First-principles data

Calculations on Ag₂PbTiS₂Se₂ in C2 with r²SCAN yield a volume of 25 Å³ per atom.